Computed values

Ni impurity at the fcc-Cu Σ13(431)[-111] STGB, substituting for Cu 1.2 Å from the boundary plane, one solute atom per 0.98 nm²; r²SCAN (remark: this method missed its lab check); energy change on moving the solute from a substitutional site in bulk Cu to the segregation site: 0.05 eV